DFT results

crystal, space group, case, functional, remark, maximum zone-center phonon frequency (no LO-TO splitting) [1/cm]
ZnCd2PbSe4, No. 6, biaxially strained by +1.2% in the (001) plane, r²SCAN, without LO-TO splitting, 213
Mn2CaAs2, No. 11, -, r²SCAN, doubtful; without LO-TO splitting, 252
PdSr3Ba2, No. 71, "(001) in-plane biaxial strain of -2.4%, no out-of-plane cell relaxation", PET-OMAD-S (machine-learned potential), without LO-TO splitting, 155
AuNb2C, No. 166, biaxially strained by +1% in the (10-10) plane, MACE-MPA-0 (machine-learned potential), without LO-TO splitting, 455
AgTi3, No. 223, biaxially strained by -1% in the (001) plane, PET-OMat-S (machine-learned potential), without LO-TO splitting, 294
NbW2S4Te2, Cm, at 1.5 GPa, r2SCAN+D3(BJ), without LO-TO splitting, 400
Zn2P, No. 225, -, PET-OMat-S (machine-learned potential), without LO-TO splitting, 210
RuOsBaO6, No. 149, -, GGA-PBEsol, "doubtful: the cells may be in different spin or electronic states, so their differences needn't come from the stated change; without LO-TO splitting", 643